DFT results

HSE gives Cu1 F5 Sr1 (C2/c) a calculated band gap of 3.5 eV.